PET-MAD-S 1.6 (machine-learned potential) gives stannite Cu2CdSnS4 (I-42m) (+3.6% uniaxial strain along [100]) a cell volume per atom of 21.3 Å³ per atom.